DFT results

crystal	symmetry	system	method	remark	result
amorphous InGaZnO4 of low density (5.53 g/cm³)	-	Ga atom (with a share of the trapped electrons; neighbours O at 1.92, 1.92 and 1.96 Å; nearest metal Zn at 2.51 Å; 1.74 Å from the defect) at an O vacancy (charge 0; the missing O was bonded to 1 In, 2 Ga and 1 Zn; nearest metals Zn at 1.5 Å, Ga at 1.7 Å, Ga at 2.3 Å, In at 2.4 Å and Ga at 3.7 Å)	r2SCAN	not checked against measurements; a learned potential made the glass; with the core hole its sign may differ	initial-state gallium 1s core-electron binding energy minus its mean value in the film without defects 0.32 eV; Ga 1s binding energy shift without final-state effects, relative to the same atom in the absence of the defect -0.06 eV
AlMe2Cl adsorbed on α-quartz SiO2(0001) with 9.7 geminal silanols per nm²	-	coverage 0.70 per nm², intact	HSE06-D3//r2SCAN+rVV10	the same calculation in r2SCAN+rVV10 missed its lab check; counts from the monomer, though the vapour can be largely dimers	E_slab+ads − E_slab − E_ads,free -1.34 eV
otherwise H-covered Si(110)	-	reaction Al(CH3)3(g) → Al(CH3)2* + CH3* (dissociative adsorption) at two bonded surface atoms (bare Si and bare Si), 1.25 nm² cell	HSE06-D3(BJ)//r2SCAN+rVV10 with a CCSD(T) cluster correction	r2SCAN+rVV10 missed its lab check on barriers; a barrierless path may exist; the saddle may be that of another motion	activation barrier from the adsorbed state 0.02 eV; saddle-point energy relative to the separated reactants -0.77 eV; activation energy for the back reaction 1.95 eV
CH2N(ads) → HCN(ads) + H(ads) on the Mo(111) surface	-	-	optB88-vdW//rev-vdW-DF2	not checked against measurements	Δ_rE for separately adsorbed species -0.34 eV
freestanding ZrO2 membrane with (010) faces and 8 cation layers, derived from the monoclinic P21/c polymorph	-	bare	r2SCAN+rVV10	not checked against measurements	magnitude of the in-plane cation off-centering relative to the anions at the slab center 0.026 Å; abs. OOP polar displacement, cations vs. anions, film center 0.000 Å
β-Si3N4	#176	Ir on the Si site (IrSi), net spin 1 μB at charge 0 and 2 μB at charge -1	DD-r2SCAN	the spin is unsure; such barriers missed their lab check, and real ones can be far lower	Marcus barrier for hole capture in charge state -1 1.90 eV
w-AlN:Lu with Lu at 8.33% of cation sites	-	(0001) film at +2% biaxial strain, one quasi-random Al44Lu4N48 cell	LDA	the same calculation in r2SCAN+rVV10 missed its lab check	basal-plane high-frequency permittivity ε_∞,11, 3 ∥ c 4.76; electronic dielectric constant along [0001] 4.96
gas-phase dissociative ionization e⁻ + Ni(allyl)2 → Ni(allyl) + allyl⁺ + 2 e⁻	-	-	PBE0-D3(BJ)//ωB97X-D3(BJ)	not checked against measurements	reaction threshold energy from thermochemistry at 0 K 11.45 eV
the gas-phase reaction CoCl2(tmeda) + H2 → CoHCl(tmeda) + HCl	-	tmeda: tetramethylethylenediamine	PBE0-D3(BJ)	not checked against measurements	ΔH_rxn at 298 K 166.9 kJ mol⁻¹; reaction entropy at a temperature of 298 K and a pressure of 1 bar 36 J/(mol K)
H interstitial defect in amorphous In2O3	-	charge -1, with H bonded to In at 1.91 Å, In at 1.98 Å, and 2.51 Å from the nearest O	r2SCAN	a learned potential made the glass; this method's wavenumbers just missed their lab check	highest harmonic wavenumber of H 1299 cm⁻¹; QTAIM charge of H -0.46 e
4H-SiC(0001) with all surface Si atoms passivated by one OH each	-	etch step (*C)3Si(OH) + HF(g) → (*C)3SiF + H2O(g) (HF replacing OH), 0.98 nm² cell	transition-state theory on HSE06-D3(BJ)//r2SCAN+rVV10	r2SCAN+rVV10 missed its lab check on barriers; on the hexagonally stacked one of this polytype's two terraces	log10 of the elementary-step rate per free surface site in s⁻¹ from the gas at p = 1 Torr and T = 25 °C -19.1; log10 of the elementary-step rate per free surface site in s⁻¹ from the gas at p = 1 Torr and T = 250 °C -10.1; log10 of the elementary-step rate per free surface site in s⁻¹ from the gas at p = 1 Torr and T = 600 °C -5.3; log₁₀ of the surface reaction rate constant k (s⁻¹) from the adsorbed state at 25 °C -16.2; log₁₀ of the surface reaction rate constant k (s⁻¹) from the adsorbed state at 250 °C -4.0; log₁₀ of the surface reaction rate constant k (s⁻¹) from the adsorbed state at 600 °C 2.4
amorphous Al2O3 with 7.2 F atoms/nm²	-	band of the Al-F stretch of F bonded to Al (the lower in wavenumber of 2 such; 2 modes per cell), 1.1 nm² cell	PBEsol	not checked against measurements; one small patch, and a learned potential made the glass; rough, from few k-points	in-plane IR intensity per cell (x + y) 380 km/mol